Computed values

Within r²SCAN+rVV10, a vacuum-separated ZrO₂ (111) slab containing 2 cation planes and constructed from the nonpolar orthorhombic structure (space group Pbcn) (indices defined for lattice constants 5.0, 5.6, 5.2 Å, nothing adsorbed) (remark: not checked against measurements; the Pbcn crystal isn't quite a minimum; it may have no barrier to the lower form; only metastable) is found to have a surface energy γ (mean of both faces) of 1.5 J/m², a ΔE vs. bulk monoclinic (P21/c) of 1260.7 meV per cation, a relative energy (vs. this slab's lowest-energy structure found) of 74 meV per cation and a magnitude of the vacuum-level step across the film of 0.00 eV. Within PBEsol on r²SCAN+rVV10 geometries, an M-phase (P21/c) HfO₂ (1̄11) film with 5 layers of metal ions and vacuum on both sides (double-sided HF adsorption, 1 per side per 44 Å² cell) (remark: not checked against measurements) is found to have a surface energy γ (mean of both faces, relative to the crystal and free HF at 0 K) of 0.5 J/m², a formation energy relative to monoclinic P21/c bulk and gas-phase HF at 0 K of 127.9 meV per cation and an average adsorption energy E_ads per HF molecule, referenced to the clean slab (negative if favourable) of -1.925 eV. Within r²SCAN+rVV10, an M-phase (P21/c) Hf₀.₅Zr₀.₅O₂ (111) film with 5 layers of metal ions and vacuum on both sides (ordering: alternating Hf/Zr planes, surface substitution: O → NH, 2 per face per cell, cell area: 49 Å²) (remark: not checked against measurements) is found to have a surface energy γ (mean of both faces, relative to the crystal and free NH3 and H2O at 0 K) of 2.3 J/m², a total energy referenced to the monoclinic (P21/c) bulk crystal and isolated NH₃ and H₂O at T = 0 K of 695.2 meV per cation and a reaction energy ΔE per replacement of O with NH on the pristine film, consuming NH₃ and releasing H₂O (negative if favourable) of 0.963 eV. Within LDA on r²SCAN+rVV10 geometries, a free-standing (001) film of 7 cation layers cut from α-PbO2-type (Pbcn) SnO2 (indexed on a 4.7 × 5.7 × 5.2 Å cell, bare) (remark: not checked against measurements) is found to have a surface energy γ (mean of both faces) of 1.8 J/m², a relative energy with respect to the bulk rutile phase (P42/mnm) of 473.0 meV per cation, a bulk transformation energy from rutile (P42/mnm) to the polymorph from which the slab was cut of 36.8 meV per cation and a magnitude of the vacuum-level step across the film of 0.00 eV. a free-standing (11-20) film of 4 cation layers cut from hexagonal (P-3m1) La2O3 (indexed on a 3.9 × 3.9 × 6.1 Å cell, bare) was studied in LDA on r²SCAN+rVV10 geometries (remark: not checked against measurements), where its surface energy γ (mean of both faces) equals 1.2 J/m², its energy relative to the bulk hexagonal (P-3m1) phase equals 772.5 meV per cation and its magnitude of the vacuum-level step across the film equals 0.00 eV.